Simulation summary

crystal; space group; system; functional; remark; result; lab value
MgZr3Ti2; P4/mmm; point defect Mn_{Mg}, 1 out of 4; MACE-MPA-0 (machine-learned potential); -; substitutional energy 0.88 eV; -
Ag2HgSiS4; Pmn21; point defect Ga_{Hg}, 1 out of 4; r²SCAN; -; "average distance from the dopant site to its 4 nearest neighbors 2.295 angstrom; change in average atomic volume -1.777 %"; -
InSbSnS; R3m; (11-20) surface plane, film thickness 9.5 Å; optB86b-vdW; -; computed band gap 0.69 eV; -
CdZn4Se2Te3; Cm; -; PET-OMAD-S (machine-learned potential); without LO-TO splitting; highest Γ-point phonon frequency 214 cm^-1; -
HfZr2S6; P-3m1; (11-20) surface plane, film thickness 7.0 Å; HSE; -; electron affinity χ 4.49 eV; -
Sc4PtIn3; P4/mmm; -; BEEF-vdW; -; electronic density of states near the Fermi level (within about 0.2 eV) 0.816 states/eV per atom; -
ScNbPt2Sn2; Pmn21; neutral point defect Sc_{i}, 24-atom cell, chemical potentials of the pure elements; GGA-PBEsol; doubtful; formation energy -0.12 eV; -
AgCd2GaS2Se2; Cm; point defect Te_{Se} (next to 3 Cd and 1 Ga), 1 out of 8; DSH; -; "computed maximum bandgap in the neighbourhood of the Fermi energy 1.180 eV; computed highest occupied to lowest unoccupied eigenvalue gap 1.180 eV"; -
YFBr2; -; neutral Y vacancy in a sheet, 36-atom cell; r²SCAN; -; IP 7.04 eV; -
Ti3Co2; P4/mmm; Ni substituting for Co (13-fold site), 1 in 16; GGA-PBEsol; -; substitutional energy 0.07 eV; -
CaCoSb2; P4/nmm; (101) surface plane, film thickness 7.8 Å; MGGAC; -; "electronic density of states near the Fermi level (within about 0.2 eV) 0.440 states/eV per atom; spin polarization P close to the Fermi level 39.86 %; highest spin moment of any atom 2.074 Bohr magnetons"; -
La4Sn3; I-43d; Al substituting for Sn, 1 in 12; r²SCAN+SOC; -; substitutional energy 1.84 eV; -
Pd5SnSe; P4/mmm; neutral point defect Vac_{Pd} (12-fold site), 28-atom cell, chemical potentials of the pure elements; SevenNet-0 (machine-learned potential); -; formation energy 0.64 eV; -
Ti4CrGa3; I4/mmm; (100) surface, 6.4 Å film; GGA-PBEsol; -; surface energy 1.97 J/m2; -
Cr3MnGa2; P4mm; point defect Ge_{Ga} (next to 6 Cr, 4 Ga and 4 Mn), 1 out of 8; r²SCAN+rVV10; -; substitutional energy 0.26 eV; -
Sc3CuZn2CdSi2; Amm2; -; r²SCAN; -; volume 17.0 Å³ per atom; -
Zr8Bi; I4/mmm; (001) surface plane, film thickness 8.4 Å; SevenNet-l3i5 (machine-learned potential); -; surface energy 0.93 J/m2; -
MgZn4Se4Te; Cm; (010) surface plane, film thickness 8.2 Å; mBEEF; -; electron affinity χ 3.57 eV; -
Y4RuIr2; R-3m; (10-11) surface plane, film thickness 8.1 Å; r²SCAN; -; electron work function 2.67 eV; -
ScHf2TaC4; P2/m; neutral point defect Sc_{Ta}, 32-atom simulation cell; OFR2; -; electronic density of states near the Fermi level (within about 0.4 eV) 0.221 states/eV per atom; -
Zr5Ag; P4/mmm; -; MEAM (force field); -; "C44 57.57 GPa; isotropic Poisson ratio (VRH) 0.327; polycrystalline longitudinal sound velocity 4.617 km s⁻¹; isotropic aggregate VS 2.343 km s⁻¹; ΘD (elastic) 277.9 K"; -
RbScCr2O8; C2/m; point defect F_{O} (site 1 of 3), 1 out of 24; HSE; -; "computed highest occupied to lowest unoccupied eigenvalue gap 2.599 eV; M_tot per cell 1 Bohr magnetons; highest spin moment of any atom 0.805 Bohr magnetons"; -
Mg6IrZn; I4/mmm; point defect Cu_{Zn}, 1 out of 9; HSE; -; electronic density of states near the Fermi level (within about 0.4 eV) 0.257 states/eV per atom; -
BaMgAu; P31m; neutral point defect Mg_{i}, 27-atom cell, chemical potentials of the pure elements; r²SCAN; -; formation energy 1.34 eV; -
In2Ti2O7; C2/m; (110) surface plane, film thickness 15.6 Å; r²SCAN; -; computed lowest direct band-gap energy E_dir 3.443 eV; -
TaMoAs4; Cm; point defect Nb_{Ta}, 1 out of 6; BEEF-vdW; -; electronic density of states near the Fermi level (within about 0.4 eV) 0.456 states/eV per atom; -
ScPd5Ag2; I4/mmm; (100) surface, 8.0 Å film; r²SCAN+D3(BJ); -; electronic density of states near the Fermi level (within about 0.2 eV) 0.461 states/eV per atom; -
Cs2IrOCl5; Cmcm; (001) surface plane, film thickness 17.3 Å; DFT-LDA; -; IP 5.98 eV; -
4H(b)-tantalum diselenide; -; point defect Ti_{Ta} (site 2 of 2), 1 out of 12; HSE06+D3(BJ); doubtful: the run may have ended in a false, metastable or unconverged electronic or spin state; "M_tot per cell 0.035 Bohr magnetons; highest spin moment of any atom 0.008 Bohr magnetons"; -
Y3Sb2Se; P-3m1; point defect S_{Se}, 1 out of 4; PET-MAD-S 1.6 (machine-learned potential); -; substitutional energy -0.23 eV; -
Li7AuN2; Cmmm; neutral Au vacancy, 40-atom cell, from the pure elements; GGA-PBEsol; -; formation energy 0.65 eV; -
SiC; Cm; (010) surface, 5.9 Å film; GGA-PBEsol; -; surface energy 1.00 J/m2; SiC (hexagonal, P63mc): mean surface energy = 3 J/m²